Computed values

Formula & Symmetry & Theory & Remark & Result & measured \\
\hline
BaCsSb & No. 129 & r2SCAN+rVV10 & - & electron DOS mass m_de 0.93 m_e; effective density of states in the conduction band at room temperature 2.2e+19 cm^-3; E_CB2 − E_CB1 0.00 eV; effective hole mass 1.2 m_e; hole density-of-states effective mass 2.4 m_e; VB effective density of states at room temperature 9.6e+19 cm^-3 & - \\
LaSc5Al4 & P4/mmm & r²SCAN & - & formation enthalpy -0.37 eV atom⁻¹ & - \\
F₆PbTe & No. 14 & r2SCAN shifted to the HSE06 gap & - & long-wavelength refractive index 1.72; electronic part of the relative permittivity (ε_el) 2.96; n at 589 nm 1.75; Δn (long-wavelength limit) 0.066; birefringence (λ = 589 nm) 0.072; reciprocal dispersive power 39 & - \\
BiLi₆O₆Rb & No. 166 & r²SCAN & - & stiffness matrix element C11 160 GPa; stiffness matrix element C12 62.9 GPa; stiffness matrix element C13 40.5 GPa; stiffness matrix element C33 194 GPa; stiffness matrix element C44 54.2 GPa; stiffness matrix element C14 12.8 GPa & - \\
Al₁₁BaRh & No. 12 & r²SCAN & - & principal component of the electric field gradient at the barium site -2.33 ×10²¹ V/m²; Ba quadrupolar asymmetry parameter η_Q 0.28; absolute value of eQV_zz/h at the barium nucleus 13.3 MHz; highest Ba NQR frequency 6.73 MHz; principal component of the electric field gradient at the rhodium site -1.43 ×10²¹ V/m²; Rh quadrupolar asymmetry parameter η_Q 0.36 & - \\
Bi₂Cs₂S₆U & No. 12 & r2SCAN+rVV10 & - & electron DOS mass m_de 9.7 m_e; effective density of states in the conduction band at room temperature 7.6e+20 cm^-3; CB1–CB2 separation within the CBM spin channel 0.00 eV; effective hole mass 24 m_e; hole density-of-states effective mass 10 m_e; VB effective density of states at room temperature 8.3e+20 cm^-3 & - \\
Cu₄Ge₃InY₂ & No. 115 & r²SCAN & - & formation enthalpy -0.49 eV atom⁻¹ & - \\
C₄H₁₄F₄N₂O₂V & No. 2 & r2SCAN+rVV10 & - & mean N Bader volume 10.1 Å³; mean H Bader volume 3.8 Å³; mean V Bader volume 7.2 Å³; mean C Bader volume 7.5 Å³; mean O Bader volume 16.4 Å³; mean F Bader volume 14.9 Å³ & - \\
NbPtB & Cmcm & r²SCAN & - & ratio of absorption cross-section to particle volume for a small sphere suspended in water at wavelengths of 400 to 700 nm 11 μm²/μm³; ratio of absorption cross-section to particle volume for a small sphere suspended in water at wavelengths of 700 to 1350 nm 3.8 μm²/μm³ & - \\
Cl₄NaTl & No. 88 & r2SCAN+rVV10 & - & electron effective mass in the ab plane 0.47 m_e; effective electron mass in the c direction 0.67 m_e & - \\
La₃N₃Se₂Si & No. 148 & r²SCAN & - & energy separation ΔE to the next valence band 0.00 eV & - \\
BiTeTl₃ & No. 11 & r2SCAN+rVV10 & - & calculated energy gap including spin-orbit interaction 0.00 eV & - \\
Fe₂LaO₆Sr & No. 155 & HSE06 & - & largest absolute integrated magnetization in any Fe atomic sphere 3.80 Bohr magnetons; largest absolute integrated magnetization in any O atomic sphere 0.13 Bohr magnetons & - \\
Ba₂Ga₂Zn & No. 12 & r²SCAN & - & mean Ba Bader volume 30.6 Å³; mean Zn Bader volume 23.6 Å³; mean Ga Bader volume 31.3 Å³ & - \\
Br₆CdLi₂Pb & No. 146 & r2SCAN+rVV10 shifted to the HSE06 gap & - & ordinary-ray index of refraction at a wavelength of 589 nm 2.13; refractive index n_c at 589 nm 2.09 & - \\
Sc4Ni2ZnGa & R-3m & r²SCAN & - & bare intraband plasma frequency ħω_p 4.66 eV; energy of the lowest-lying plasmon 13.63 eV; percentage of solar radiation absorbed by an opaque slab 46 %; luminous transmittance of a 10 nm thick film 38 %; spectral width of the hyperbolic regime 0.00 eV; mean imaginary part of the interband dielectric function from 800 to 2500 nm 12 & - \\
Au₂InRh & No. 123 & r²SCAN & - & worst-axis ρ_0λ 47.5 ×10⁻¹⁶ Ω m² & - \\
BaO₄SrTc & No. 107 & r²SCAN & - & cell volume per atom 14.8 A^3/atom & - \\
In₄La₂Y₃ & No. 14 & r²SCAN & - & orbital-resolved DOS at E_F for La 5d (eV⁻¹ per La atom) 0.70; orbital-resolved DOS at E_F for La 4f (eV⁻¹ per La atom) 0.070; orbital-resolved DOS at E_F for Y 4d (eV⁻¹ per Y atom) 0.60; orbital-resolved DOS at E_F for In 5s (eV⁻¹ per In atom) 0.011; orbital-resolved DOS at E_F for In 5p (eV⁻¹ per In atom) 0.50 & - \\
NS₂Y₃ & No. 164 & r²SCAN & - & principal component of the electric field gradient at the nitrogen site -0.30 ×10²¹ V/m²; N quadrupolar asymmetry parameter η_Q 0.00; absolute value of eQV_zz/h at the nitrogen nucleus 0.146 MHz; highest N NQR frequency 0.110 MHz; principal component of the electric field gradient at the sulfur site 1.54 ×10²¹ V/m²; S quadrupolar asymmetry parameter η_Q 0.00 & - \\
Ba4N2ICl & R-3m & r2SCAN+rVV10 & - & effective hole mass parallel to the ab plane 1.8 m_e; hole effective mass along c 3.8 m_e & - \\
orthorhombic BaCu₂Se₂ & - & r²SCAN & - & B_0 64 GPa & - \\
Al₂CuLaPt & No. 129 & r²SCAN & - & interband part of Im ε(ω) at a photon energy of 3 eV 6.7; interband part of Im ε(ω) at a photon energy of 5 eV 7.8 & - \\
CoF₅Fr₂ & No. 47 & r2SCAN+U shifted to the HSE06 gap & - & refractive index along the a axis at 589 nm 1.54; index of refraction along b at a wavelength of 589 nm 1.56; refractive index n_c at 589 nm 1.55 & - \\
InPd₃Sn₂ & No. 63 & r²SCAN & - & spectral reflectance R(λ) at 450 nm 59 %; spectral reflectance R(λ) at 550 nm 59 %; spectral reflectance R(λ) at 633 nm 62 %; spectral reflectance R(λ) at 650 nm 63 % & - \\
zinc(II) oxide & No. 156 & r2SCAN + SOC & - & electronic band gap at the r2SCAN+SOC level 1.14 eV & ZnO (wurtzite, P63mc): band gap 3.2 eV \\
AuCu₂Zn₂ & No. 12 & r²SCAN & - & interband part of Im ε(ω) at a photon energy of 0.5 eV 67; interband part of Im ε(ω) at a photon energy of 0.75 eV 31; interband part of Im ε(ω) at a photon energy of 1 eV 31; interband part of Im ε(ω) at a photon energy of 1.25 eV 23; interband part of Im ε(ω) at a photon energy of 1.5 eV 9.8; interband part of Im ε(ω) at a photon energy of 2 eV 4.1 & - \\
B₄Co₄Ho & No. 137 & r²SCAN & - & orbital-resolved DOS at E_F for Ho 5d (eV⁻¹ per Ho atom) 0.27; orbital-resolved DOS at E_F for Co 3d (eV⁻¹ per Co atom) 0.52; orbital-resolved DOS at E_F for B 2p (eV⁻¹ per B atom) 0.16 & - \\
Ba2Rh6SnAs & R-3 & r²SCAN & - & interband part of Im ε(ω) at a photon energy of 3 eV 12; interband part of Im ε(ω) at a photon energy of 5 eV 4.9 & - \\
NiSeO2 & P1 & r2SCAN+U & - & hole band mass in a direction inclined at 12° to [100] 0.89 m_e; effective mass of holes at 12° to the ac-plane normal 3.6 m_e; m_h* (6° from c) 32 m_e & - \\
Mo₂RuS₄ & No. 2 & HSE06 & - & calculated minimum direct energy gap 1.07 eV; calculated energy gap including spin-orbit interaction 1.07 eV & - \\
LiCoAs & P4/nmm & r²SCAN & With all its spins parallel, the crystal lies 9.1 meV per spin above this order in r2SCAN, which is far less than in the model. So its spins don't follow the model, and none of these values can be relied on & Weiss constant θ -161 K & - \\